Computed values

formula & system & functional & remark & log10 of the reaction rate per free site (s⁻¹) from the gas phase at 1 Torr and 100 °C & log10 of the reaction rate per free site (s⁻¹) from the gas phase at 1 Torr and 200 °C & log10 of the reaction rate per free site (s⁻¹) from the gas phase at 1 Torr and 300 °C & log10 of the reaction rate per free site (s⁻¹) from the gas phase at 1 Torr and 400 °C \\
\hline
dried amorphous SiO2, with strained, exposed Si and 1.4 free OH per nm² & reaction O-H* + WF6 → O-WF5* + HF (first ligand exchange), 1.45 nm² cell & transition-state theory on RPBE//r2SCAN+rVV10 & r2SCAN+rVV10 missed its lab check on barriers; one patch of a glass that a learned potential made & -17.1 & -13.3 & -10.9 & -9.1 \\